Cs2Mg2RhSb3O12 in P-1 by HSE06 hybrid DFT => calculated band gap 3.01 eV
TiFeIrAl in F-43m by HSE06 hybrid DFT => calculated band gap 1.62 eV
ordered Ga0.2Al0.8N in Cmc21 by HSE06 hybrid DFT => calculated band gap 5.07 eV
BaSiSe3 in Pnma by HSE06 hybrid DFT => calculated band gap 2.72 eV